Simulation summary

| Compound | Space group | Functional | Remark | E_f [eV/atom] |
|---|---|---|---|---|
| Sc2Ni2Te | P-6m2, hexagonal | PET-OMat-S (machine-learned potential) | - | -0.7 |
| Ba2AgAu | P3m1, trigonal | WC | - | -0.2 |
| Mg2La2Ag3AuIn2 | C2, monoclinic | BLYP | doubtful: it includes the strain energy of another functional's geometry | -0.4 |
| Mo3Rh | Fm-3m, cubic | PET-OMat-S (machine-learned potential) | - | 0.2 |
| Sc4BiTe4 | C2/m | TPSS | doubtful: it includes the strain energy of another functional's geometry | -1.2 |
| manganese aluminum germanide | I4mm, tetragonal | BEEF-vdW | - | -0.2 |
| Ga8P7As | F-43m, cubic | AM05 | doubtful: it includes the strain energy of another functional's geometry | -0.4 |
| Mg2ZnCd3Se6 | P1 | r2SCAN meta-GGA | - | -1.0 |
| RbK2Cu3As2 | R-3m | MACE-MPA-0 (machine-learned potential) | - | -0.3 |
| In2GaAsP2 | Imm2 | r2SCAN+D3(BJ) | doubtful: it includes the strain energy of another functional's geometry | -0.4 |
| Heusler ScPd2Sn | - | HSE06 hybrid DFT | doubtful: it includes the strain energy of another functional's geometry | -1.1 |
| MgAl2Se4 | I-4, tetragonal | HSE06 hybrid DFT | - | -1.1 |